Calculated properties

We ran PET-OMAD-S (machine-learned potential) on ZnZrTa in Cmme and found that its K_0 is 113 GPa.
We ran HSE12s on TiIrAg2 in P4/mmm and found that its DOS near E_F (about ±0.2 eV) is 0.229 states/eV per atom, its spin polarization near E_F is 45.60 % and its largest on-site spin moment is 1.050 Bohr magnetons.
We ran PBEsol on GdNbO₄ (gadolinium orthoniobate) in #13 and found that its E_form is -3.21 eV per atom.
We ran rVV10 on Ga4SeS5 in Cm and found that its K_0 is 41 GPa.
We ran optB86b-vdW on In₂S (diindium sulfide) in #63 (remark: doubtful: it includes the strain energy of another functional's geometry) and found that its E_form is -0.39 eV per atom.
When SrGaAlS4 in P4/nbm is calculated with PBEsol, the directionally averaged hole effective mass (harmonic mean) is 0.871 m0, the G_VRH is 23.82 GPa, the polycrystalline Young's modulus (Hill) is 59.29 GPa, the C11 is 63.98 GPa and the C12 is 20.62 GPa.
We ran GW (G0W0@r2SCAN) on Ca₂Ga₄SO₇ in #160 and found that its calculated E_gap is 3.94 eV.
When WTi in Fd-3m is calculated with r2SCAN+SOC, the average volume per atom is 16.0 Å³ per atom.